compound, system, method, remark, isotropic ¹³C hyperfine coupling a [MHz], axial ¹³C hyperfine coupling b (A∥ = a + 2b) [MHz]
diamond (carbon), "Hᵢ-Be_C pair, charge 0, spin 1/2, about Cs symmetry, nucleus: C with 3 C at 1.50 to 1.52 Å and 1 Be at 1.58 Å, 2.74 Å from the atom with the most spin, mean of 2 alike", r²SCAN on HSE06 geometries, probably depends on the cell's size; in a test radical the isotropic part was over 25% off the all-electron value, 6.88, 5.65
4H-silicon carbide, "C_Si-C_Si pair, 4H polytype, charge +1, spin 1/2, on the quasi-cubic site of Si and the quasi-cubic site of Si, about C1 symmetry, nucleus: C with 4 Si at 1.87 to 1.90 Å, 2.92 Å from the atom with the most spin", r²SCAN on HSE06 geometries, in a test radical the isotropic part was over 25% off the all-electron value, 17.9, 4.90